Within CAM-B3LYP, spinel ZnFe2O4 in Fd-3m (on the r2SCAN+U structure) is found to have a computed least direct gap of 5.95 eV. Measurements on ZnFe2O4 (Fd-3m) find a smallest direct gap of 2.3 eV (spinel, optical).